DFT (r2SCAN) predicts that the point defect Mn_Hf in monoclinic HfO2 (spin state with total moment 4 μB for defect charge -1 and 5 μB for defect charge -2) (remark: such barriers missed their lab check, and real ones can be far lower) has a Marcus barrier height for electron trapping at the defect with charge -1 of 0.14 eV.
DD-r2SCAN gives the point defect Mo_Zr in monoclinic ZrO2 (spin state with total moment 2 μB for defect charge 0 and 3 μB for defect charge -1) (remark: such barriers missed their lab check, and real ones can be far lower) a Marcus barrier height for electron trapping at the defect with charge 0 of 0.04 eV.
HISS gives the B_Si–V_Si pair in 4H-SiC (hexagonal–hexagonal Si site pair, spin magnetic moment per defect of 1 μB at charge 0 and 0 μB at charge -1) (remark: the same atoms are lower as another defect; may be a broken-symmetry spin state; the spin is unsure; such barriers missed their lab check, and real ones can be far lower) a Marcus barrier height for electron trapping at the defect with charge 0 of 1.06 eV and a Marcus barrier for hole capture in charge state -1 of 0.07 eV.
hybrid DFT (HSE06) predicts that the point defect Fe_i in α-quartz SiO2 (total magnetic moment 3 μB for q = +1 and 4 μB for q = 0, metastable configuration at q = 0) (remark: the carrier changes its orbital on the way; from an extrapolated curve; such barriers missed their lab check, and real ones can be far lower) has a Marcus barrier height for electron trapping at the defect with charge +1 of 0.18 eV and a Marcus barrier for hole capture in charge state 0 of 1.75 eV.
hybrid DFT (HSE06) gives the point defect Mn_Ga in wurtzite GaN (spin state with total moment 2 μB for defect charge +2 and 3 μB for defect charge +1) (remark: such barriers missed their lab check, and real ones can be far lower) a Marcus barrier height for electron trapping at the defect with charge +2 of 1.50 eV, a classical barrier to hole trapping by the defect in charge state +1, from configuration-coordinate curves of 0.02 eV and a Marcus barrier for hole capture in charge state +1 of 0.02 eV.
DD-r2SCAN predicts that P on O's site in InGaZnO4 (P2/m) (with its cations ordered, on the O site with 3 In + 1 Zn neighbours at a mean 2.12 Å, net spin 0 μB at charge +7 and 1 μB at charge +6, in a metastable form at charge +7) (remark: it has rearranged away from the named sites; one charge is never the lowest (negative U); an unsure charge correction; one vibration describes it poorly; from an extrapolated curve; such barriers missed their lab check, and real ones can be far lower) has a Marcus barrier height for electron trapping at the defect with charge +7 of 0.30 eV and a Marcus barrier for hole capture in charge state +6 of 0.02 eV.
hybrid DFT (HSE06) gives the point defect Hg_Si in beta-Si3N4 (spin state with total moment 1 μB for defect charge -1 and 0 μB for defect charge -2) (remark: such barriers missed their lab check, and real ones can be far lower) a Marcus barrier for hole capture in charge state -2 of 0.44 eV.
hybrid DFT (HSE06) predicts that the Au_Si–Te_Si pair in diamond cubic Si (Fd-3m) (spin state with total moment 2 μB for defect charge +1 and 1 μB for defect charge 0) (remark: the spin is unsure; such barriers missed their lab check, and real ones can be far lower) has a Marcus barrier height for electron trapping at the defect with charge +1 of 0.42 eV and a Marcus barrier for hole capture in charge state 0 of 0.14 eV.
HISS predicts that the point defect V_Si in sinoite (Si2N2O) (total magnetic moment 0 μB for q = -2 and 1 μB for q = -3, metastable configuration at q = -3) (remark: a lower electronic state was found; other motions may carry the capture; the carrier changes its orbital on the way; one vibration describes it poorly; such barriers missed their lab check, and real ones can be far lower) has a Marcus barrier for hole capture in charge state -3 of 0.07 eV.
DFT (r2SCAN) predicts that the point defect Cr_In in bixbyite In2O3 (Ia-3) (6-fold O-coordinated In site, mean distance 2.19 Å, total magnetic moment 2 μB for q = +1 and 3 μB for q = 0, metastable configuration for q = 0) (remark: from an extrapolated curve; such barriers missed their lab check, and real ones can be far lower) has a Marcus barrier height for electron trapping at the defect with charge +1 of 0.05 eV.
DFT (r2SCAN) gives the point defect C_O in beta-Ga2O3 (C2/m) (O site type: 3 × Ga at mean 1.87 Å, spin polarization 1 μB at q = +5 and 0 μB at q = +4) (remark: it has rearranged away from the named sites; the same atoms are lower as another defect; an unsure charge correction; one vibration describes it poorly; one charge would lose its carrier to a band; from an extrapolated curve; such barriers missed their lab check, and real ones can be far lower) a Marcus barrier height for electron trapping at the defect with charge +5 of 0.47 eV.
DD-r2SCAN gives the point defect H_i in wurtzite AlN (P63mc) (total magnetic moment 0 μB for q = +1 and 1 μB for q = 0, metastable configuration at q = +1) (remark: one charge is never the lowest (negative U); one vibration describes it poorly; other motions may carry the capture; from an extrapolated curve; such barriers missed their lab check, and real ones can be far lower) a Marcus barrier for hole capture in charge state 0 of 0.12 eV.